First-principles data

intermetallic NiCuAl4 (#164), V_Cu⁰, 24-atom simulation cell
functional: r2SCAN
density of states within about 0.4 eV of the Fermi level: 0.372 states/eV per atom

platinum nickel palladium sulfide Pt2NiPdS8 (#2)
functional: r²SCAN+D3(BJ)
density: 6.394 g/cm³
mean distance to the nearest neighbour: 2.320 Å
lattice constant a: 6.047 Å
lattice constant b: 6.059 Å
lattice constant c: 7.027 Å
mean distance from Ni to its 6 nearest neighbours: 2.285 Å

CaCuO2 (P4/mmm)
functional: PBEsol+DMFT
largest lasting moment of a d shell in the paramagnet: 0.221 μB
largest instantaneous moment of a d shell: 0.788 μB

Na4Li4HfSnO8 (#2)
functional: MACE-MPA-0 (machine-learned potential)
volume: 12.5 Å³ per atom

intermetallic Ba3Pd2Cu2 (#12), (010)-oriented surface, t_film = 4.4 Å
functional: HISS
density of states within about 0.2 eV of the Fermi level: 0.454 states/eV per atom

Hg2Zn8S2Te7Se (#5)
functional: Stillinger-Weber (force field)
transverse speed of sound in a polycrystal: 1.944 km/s
elastic Debye temperature: 216.7 K

indium tin antimonide InSnSb (#186), (11-20)-oriented surface, t_film = 6.4 Å
functional: SOGGA
remark: doubtful: it includes the strain energy of another functional's geometry
surface energy: 0.42 J/m²

HfSSe, neutral Hf vacancy (next to 2 S and 4 Se) in a sheet, 36-atom cell
functional: HSE06
ionization potential: 6.59 eV

lithium iron aluminum oxide LiFeAl2O6 (#12)
functional: r²SCAN+rVV10
remark: not the ground state
calculated widest gap near the Fermi level: 1.007 eV
calculated gap between filled and empty levels: 1.007 eV

CsGeSbBr6 (#149)
functional: PET-MAD-S 1.6 (machine-learned potential)
shear modulus (Hill average): 5.16 GPa
Young's modulus (Hill average): 13.95 GPa
elastic constant C11: 21.81 GPa
elastic constant C12: 12.57 GPa
elastic constant C13: 12.57 GPa
elastic constant C33: 22.27 GPa

Mg2PN3 (Cmc21), Se substituting for P, 1 in 6
functional: r2SCAN
net spin moment of the cell: 1 μB
largest spin moment on one atom: 0.356 μB

intermetallic ScZrIrAg (#216)
functional: PBEsol
lowest optical phonon at the zone centre (negative if imaginary): 75.49 cm⁻¹